Task: estimate the PBEsol ΔSCF on r2SCAN+rVV10 geometries result for a Cl atom (bonded to Si of the surface) of reacted SiH2Cl2 (split into ClH2Si (on Ge) and Cl (on Si)) on bare Si0.5Ge0.5(100), with buckled dimers (p(2×2)) (coverage 0.82 per nm²) (remark: not checked against measurements; one random arrangement of the alloy; other products may be lower).
Answer: Cl 2p3/2 core-level shift (CLS) from the line of Cl bound to Si in gas-phase SiH2Cl2 -2.59 eV

Q: What does PBEsol on HSE06 geometries give for the Al_Hf–F_O center in polar orthorhombic hafnia (Pca21, orthorhombic) (charge -1, spin 1/2, on the O site with 3 Hf at a mean 2.10 Å, about C1 symmetry, nucleus: Hf with 7 O at 2.05 to 2.23 Å, 3.42 Å from the atom with the most spin) (remark: this charge is never the stable one; the electron may be partly the host's own)?
A: The Voronoi spin population of the atom is 0.027 electrons.